First-principles data

Within HISS, substitutional N at the O site in low-density amorphous InGaZnO<sub>4</sub> (ρ = 5.53 g/cm³) (at an O site originally bonded to Ga at 1.87 Å, In at 2.11 Å, In at 2.24 Å, In at 2.42 Å, Fermi level at the conduction band minimum, against ½N2 and ½O2) (remark: a learned potential made the glass; not checked against measurements, and a related check on crystals missed; a single hole may be bound too weakly; one site in one model) is found to have an energy required to form the defect in charge state 0 of 5.04 eV.
Within RPBE//rev-vdW-DF2, adsorbed atomic H on Si-terminated CoSi<sub>2</sub>(111) precovered with CO at 3.6 × 10¹⁴ cm⁻² (1.12 nm² cell) (remark: the same calculation in rev-vdW-DF2 missed its lab check on clean surfaces) is found to have a H<sub>2</sub>(g)-referenced formation energy of -0.04 eV and a weakening of adsorption relative to the clean surface (positive if weaker) of 0.23 eV.
Within optB88-vdW//rev-vdW-DF2, adsorbed SiH<sub>2</sub>N(C(CH<sub>3</sub>)(NCH<sub>3</sub>))(CH<sub>3</sub>) on the (111) surface of copper (remark: the same calculation in rev-vdW-DF2 missed its lab check) is found to have a formation energy ΔE<sub>f</sub> with respect to gaseous CH<sub>4</sub>, NH<sub>3</sub>, SiH<sub>4</sub> and H<sub>2</sub> of 2.82 eV.
adsorbed SiF<sub>2</sub>CH<sub>3</sub> on Ni–Si-terminated NiSi(010) (lattice constants ordered b < a < c) was studied in r²SCAN+rVV10//rev-vdW-DF2 (remark: the same calculation in rev-vdW-DF2 missed its lab check), where its formation energy ΔE<sub>f</sub> with respect to gaseous CH<sub>4</sub>, SiH<sub>4</sub>, HF and H<sub>2</sub> equals -3.43 eV.